Simulation summary

Crystal; Symmetry; System; Method; Remark; Result
orthorhombic ordered GaTe0.5Se0.5; Pnma, No. 62; -; HISS+SOC; doubtful: the cells may be in different spin or electronic states, so their differences needn't come from the stated change; electron effective mass m* 0.25 m_0
LaRuNAs; P4/nmm; neutral La vacancy, 32-atom cell, from the pure elements; PET-OMAD-S (machine-learned potential); -; formation enthalpy 4.3 eV
HfZrNb2N4; P3m1; -; PET-MAD-S 1.6 (machine-learned potential); -; bulk modulus B 241 GPa
Pd4GaAl3; R3; neutral Pd vacancy (13-fold site), 32-atom cell, from the pure elements; r²SCAN; -; formation enthalpy 2.2 eV
hexagonal Hf4C2SbTe; P-6m2, No. 187; -; rMS-RPBEl; -; density of states within about 0.4 eV of the Fermi energy 0.324 states/eV per atom
orthorhombic Zr2MoGe6; C222, No. 21; neutral Mo monovacancy, 36-atom supercell; TM; -; density of states within about 0.4 eV of the Fermi energy 0.372 states/eV per atom
tetragonal Mg2PdIn; P4/mmm, No. 123; -; PBEsol; -; density of states within about 0.4 eV of the Fermi energy 0.336 states/eV per atom
orthorhombic Zr2TiN; Immm, No. 71; -; r2SCAN+SOC; doubtful: it includes the strain energy of another functional's geometry; formation energy per atom -1.1 eV atom⁻¹
hexagonal CoCuIn2; P6/mmm, No. 191; neutral Cu on the In site (next to 6 Co), 36-atom supercell; r²SCAN; -; "density of states within about 0.4 eV of the Fermi energy 0.350 states/eV per atom; DOS spin polarization near EF -22.18 %; highest spin moment of any atom 1.737 μB"
monoclinic MgZn5O6; C2/m, No. 12; -; PBEsol; doubtful; harmonic mean of the directional hole effective masses 0.813 m_0
Zr4C2TeSe; P-6m2; (11-20) surface, 6.9 Å film; r²SCAN; -; "avg. NN distance rNN 2.383 Å; distance between the top and bottom atomic planes of the slab 6.559 Å; minimum interatomic distance 2.212 Å"
tetragonal Ti8Al (001) surface; I4/mmm, No. 139; 3.9 Å thin film; HSE06; -; work function 3.6 eV
rhombohedral Y3MoO6; R-3, No. 148; -; PBEsol; -; "arithmetic mean of the Voigt and Reuss shear moduli 52.20 GPa; aggregate Young's modulus Y (VRH) 141.3 GPa; stiffness matrix element C11 253.8 GPa; stiffness matrix element C12 117.2 GPa"
monoclinic TaW3Mo3N7; Cm, No. 8; neutral W monovacancy (site 1 of 3), 42-atom supercell; r2SCAN+D3(BJ)-ATM; -; density of states within about 0.4 eV of the Fermi energy 0.389 states/eV per atom
stannite-type Cu2ZnGeS4; -; Pt dopant on a Zn site, site fraction 1/4; r2SCAN+rVV10+SOC; doubtful: it includes the strain energy of another functional's geometry; substitution energy E_sub 2.5 eV
tetragonal TiAu4Zn3; P4/mmm, No. 123; neutral Au monovacancy, 32-atom supercell; r2SCAN+SOC; -; density of states within about 0.4 eV of the Fermi energy 0.469 states/eV per atom